DFT results

compound  symmetry  theory  remark  result  measured
fcc iron  -  DFT (PBE)  not the ground state  largest local magnetic moment (spin contribution) 1.003 Bohr magnetons; S-wave velocity of the polycrystalline material 4.002 km/s; θ_D from elastic constants 601.8 K  ordered moment = 0.7 μB (γ (fcc), for Fe, approximate, metastable γ-Fe at low temperature); Fe (Im-3m): transverse speed of sound = 3224 m/s, or 3.224 km/s (293 K, soft iron), Debye temperature = 460 K (calorimetric, fit at T near theta/2)
WMoTe4  Cc  optB88-vdW  -  formation energy -0.1 eV/atom  -